Calculated properties

crystal & space group & case & method & remark & result \\
\hline
InAu₃Ni & I4mm & - & r²SCAN & - & volume per atom 16.9 Å^3/atom \\
PtZrHfS₃Se₃ & Cm & - & LDA (VWN) & - & calculated direct gap Eg,dir 0.682 eV \\
Fe5Sn & P-3m1 & -1.5% biaxial strain in the (0001) plane & GGA-PBEsol & - & strain perpendicular to the (0001) plane 1.259 % \\
Cu₃K₂RbP₂ & R3̄m & +2.25% uniaxial strain along [11-20], other dimensions held & HSE & - & calculated direct gap Eg,dir 2.057 eV; strain energy Es 1.578 meV per atom; uniaxial stress σ (positive in tension) 0.891 GPa \\
ZnTi₂N & R3̄m & - & SCAN & doubtful: it includes the strain energy of another functional's geometry & enthalpy of formation -1.16 eV per atom \\
Sr4CrFeO6 & C2/m & +0.8% uniaxial strain along [001] & MACE-MPA-0 (machine-learned potential) & - & volume per atom 15.7 Å^3/atom \\
HfSc₂Mg₂ & I4/mmm & on the lattice of Mg2Sc2Ti & GGA-PBEsol & - & electronic DOS in a window of about ±0.2 eV centered on the Fermi energy 0.858 states/eV per atom \\
GaBPAs & R3m & +1.2% biaxial strain in the (0001) plane & HSE & - & volume per atom 17.2 Å^3/atom \\
CaB2O4 & I4/m & - & GGA-PBEsol & - & K0 67 GPa \\
CuRbCs₄Sb₂ & R3̄m & +1% uniaxial strain along [1-100] & GLLB-SC & doubtful & hole effective mass mh* harmonically averaged over directions 1.205 m0 \\
HfMnCu₂S₄ & I4̄2m & +2% biaxial strain in the (010) plane & r²SCAN+rVV10 & - & conduction-band effective mass 1.26 m0 \\
CdTi₄C₃ & P6₃/mmc & - & PET-OMAD-S (machine-learned potential) & - & elastic constant C44 63.85 GPa; ν (Hill average) 0.254; longitudinal sound speed in the polycrystalline material 6.717 km s⁻¹; polycrystalline transverse sound velocity 3.857 km s⁻¹; elastic Debye temperature θD 553.1 K \\
RuCuSi₂ & P4/mmm & on the lattice of CuRuAl2 & r²SCAN & - & average nearest-neighbour interatomic distance 2.554 Å; average nearest-neighbor distance at the 14-coordinate Si site 2.747 Å \\
Co2Hf3Ge4 & C2/m & - & DFT-LDA & - & electronic DOS in a window of about ±0.2 eV centered on the Fermi energy 0.596 states/eV per atom \\
SNF3 & Pnma & - & r²SCAN+D3(BJ) & - & hole effective mass mh* harmonically averaged over directions 2.906 m0 \\
α-MnSO₄ & - & -3.6% biaxial strain in the (001) plane & HSEsol & - & calculated VBM–CBM gap 4.84 eV \\